PBEsol gives a neutral Al antisite on the Ga site (site 2 of 3) in YGa₆AlN₈ in P4̄2m (32 atoms per supercell, pure elements as reference) a formation energy of -1.67 eV.
r2SCAN predicts that a neutral Pd monovacancy (site 3 of 5) in Pd₁₂Ag₃Cu in P4/mmm (cell size N_atoms = 32) has an average outward movement of the atoms coordinating the defect site of -0.019 Å and a displacement d_max of the most displaced host atom of 0.030 Å.
HSE06 gives Ba₇Sr₄Ca(101̄0) in P3̄m1 (film thickness 17.5 Å) a calculated band gap of 0.00 eV.
r2SCAN predicts that K₂MnGeF₆ in R3̄ has a hole effective mass m_h* harmonically averaged over directions of 0.805 mₑ and a largest atomic spin magnetic moment of 4.393 μB.
LDA predicts that the (001) surface of Hf2Zn3 in Cmcm (8.4 Å film) has a work function φ of 4.53 eV.
PBEsol gives Ti₃Cu₂(110) in I4/mmm (film thickness 8.7 Å) an average DOS within approximately ±0.2 eV of the Fermi level of 1.018 states/eV per atom.
r2SCAN gives Ti₆CoSe₂ in P31m a lattice parameter a of 6.914 Å and a c of 3.351 Å.
r2SCAN+D3(BJ) predicts that a two-dimensional (2D) nanosheet of InGeTe₃ in R3̄ (1L) has an ionisation energy of 5.51 eV.
vdW-DF-cx predicts that the (110) surface of Heusler NbNi2Ga in Fm-3m (6.3 Å film) has a work function φ of 4.19 eV.
SCAN+rVV10 predicts that Sc6Se2S3 in C2/m (remark: doubtful: it includes the strain energy of another functional's geometry) has a ΔH_f of -1.83 eV per atom.
PET-OMat-S (machine-learned potential) predicts that BaAlSnH in P3m1 has an elastic tensor component C44 of 32.54 GPa, a Hill-averaged Poisson ratio of 0.188, a speed of sound (longitudinal, polycrystalline) of 4.071 km s⁻¹, an aggregate shear-wave velocity V_S of 2.524 km s⁻¹ and a θ_D from the mean sound velocity of 284.5 K.
HSE06 predicts that MgSc₆Cu₅ in Cmmm has an average DOS within approximately ±0.4 eV of the Fermi level of 0.577 states/eV per atom.